Computed values

Q: What does PBEsol give for monoclinic Ba₄AsSe₂Br [P2/m]?
A: The conduction-band effective mass is 0.33 m₀.

Task: estimate the PBEsol result for La2InSn [P4/mmm].
Answer: second-order elastic constant C13 35.72 GPa, second-order elastic constant C33 76.19 GPa, second-order elastic constant C44 32.99 GPa, Poisson's ratio νH in the Hill approximation 0.276, polycrystalline longitudinal sound velocity 3.581 km s⁻¹ and speed of sound (shear waves, polycrystal) 1.993 km s⁻¹